First-principles data

Na at the Al position in wurtzite aluminium nitride (charge -1, spin 1/2, about Cs symmetry, nucleus: N with 3 Al at 1.80 to 1.82 Å and 1 Na at 2.17 Å, 3.61 Å from the atom with the most spin, mean of 2 alike) was studied in PBEsol on HSE06 geometries, where its isotropic hyperfine parameter A_iso of ¹⁴N equals 1.15 MHz, its axial part b of the ¹⁴N hyperfine interaction (A∥ = a_iso + 2b) equals 3.27 MHz, its ¹⁴N NQCC equals -0.36 MHz and its integrated spin magnetization in the atom's Voronoi volume equals 0.070 electrons.